Calculated properties

At the PBEsol level, bromine incorporated on the oxygen sublattice (5-fold site) in high-temperature hexagonal Al₂BaO₄ (12.5% Br-doped) shows a total magnetization of the cell of 1 μ_B and a largest local magnetic moment (spin contribution) of 0.069 μ_B.

According to HSE06, ruthenium incorporated on the aluminum sublattice (site 1 of 7) in monoclinic Al₇P₅Sb₂ (Cm) (on 1 of 21 sublattice sites) (remark: doubtful) has a total magnetization of the cell of 0.500 μ_B and a largest local magnetic moment (spin contribution) of 0.045 μ_B.

At the r2SCAN+D3(BJ) level, titanium incorporated on the silver sublattice in orthorhombic AgNCO (Cmcm) (8.33% Ti-doped) (remark: doubtful: the moment doesn't fit the electron count, so bands are partly filled on this k-mesh) shows a total magnetization of the cell of 1.589 μ_B and a largest local magnetic moment (spin contribution) of 1.190 μ_B.

At the r2SCAN level, tin incorporated on the antimony sublattice in a sheet of AgSbGa₂S₅ (on 1 of 4 sublattice sites) (remark: doubtful) shows a total magnetization of the cell of 0.001 μ_B and a largest local magnetic moment (spin contribution) of 0.000 μ_B.

At the PBEsol level, a neutral vacant chlorine site in cubic CdSrCs₂Cl₆ (Fm3̄m) (supercell of 30 atoms) shows a total magnetization of the cell of 1 μ_B and a largest local magnetic moment (spin contribution) of 0.252 μ_B.

According to r2SCAN+D3(BJ)-ATM, a neutral vacant nitrogen site (site 1 of 3) in triclinic VS₂N₃Br₂ (P1̄) (supercell of 32 atoms) has a total magnetization of the cell of 1 μ_B and a largest local magnetic moment (spin contribution) of 0.757 μ_B.

According to PBEsol, tetragonal TaSr₇O₈ (I4/mmm) (pair in the far arrangement) (remark: doubtful) has a total magnetization of the cell of 0.237 μ_B, a largest local magnetic moment (spin contribution) of 0.125 μ_B and a defect pairing energy (negative when pairing is favourable) of -0.962 eV.

According to PBEsol, Nd substituting for Gd (9-fold site) in Gd2SiO5 (P21/c) (1 in 8) has a total magnetization of the cell of 52 μ_B and a largest local magnetic moment (spin contribution) of 6.806 μ_B.

At the PBEsol+SOC level, bismuth incorporated on the sulfur sublattice (site 2 of 2) in monoclinic La₂S₃ (C2/m) (16.7% Bi-doped) (remark: doubtful: the moment doesn't fit the electron count, so bands are partly filled on this k-mesh) shows a total magnetization of the cell of 0.609 μ_B, a largest local magnetic moment (spin contribution) of 0.182 μ_B and a maximum absolute local orbital moment of 0.099 μ_B.

At the PBEsol level, cadmium incorporated on the niobium sublattice in fergusonite NbGdO₄ (on 1 of 4 sublattice sites) shows a total magnetization of the cell of 25 μ_B and a largest local magnetic moment (spin contribution) of 6.821 μ_B.

At the TASK level, molybdenum incorporated on the selenium sublattice (site 1 of 2) in ε-InSe (P6̄m2) (on 1 of 16 sublattice sites) shows a total magnetization of the cell of 4 μ_B and a largest local magnetic moment (spin contribution) of 3.433 μ_B.

At the LDA level, aluminum incorporated on the rhodium sublattice in tetragonal Rh₂MnS₄ (I4₁/amd) (on 1 of 8 sublattice sites) shows a total magnetization of the cell of 0.000 μ_B and a largest local magnetic moment (spin contribution) of 3.986 μ_B.

At the r2SCAN level, niobium incorporated on the molybdenum sublattice in monoclinic MoRb₂O₂S₂ (C2/c) (on 1 of 4 sublattice sites) shows a total magnetization of the cell of 1 μ_B and a largest local magnetic moment (spin contribution) of 0.347 μ_B.

At the LDA level, hydrogen incorporated on the oxygen sublattice (3-fold site) in rhombohedral V₂Mg₃O₈ (R3̄m) (on 1 of 32 sublattice sites) shows a total magnetization of the cell of 1 μ_B and a largest local magnetic moment (spin contribution) of 1.018 μ_B.

According to r2SCAN, manganese incorporated on the hafnium sublattice in c-Hf₃N₄ (4.17% Mn-doped) (remark: doubtful: the cell isn't fully relaxed) has a total magnetization of the cell of 3.221 μ_B and a largest local magnetic moment (spin contribution) of 3.374 μ_B.

At the PBEsol level, a neutral Cs vacancy in Cs2AuBi (Cmcm) (32-atom cell) (remark: doubtful) shows a total magnetization of the cell of 0.203 μ_B and a largest local magnetic moment (spin contribution) of 0.028 μ_B.